Computed values

According to RPBE, a Mo monomer on Fe(100) has a nearest-neighbor Fe distance at the lowest-energy site of 2.40 Å, a vertical adatom height in the most favourable adsorption site, referenced to the clean surface's outermost atom of 1.30 Å, a q_Bader at the most stable adsorption site of 0.02 e and a magnitude of the adatom's Hirshfeld magnetic moment (spin only) at the lowest-energy site of 1.43 μB.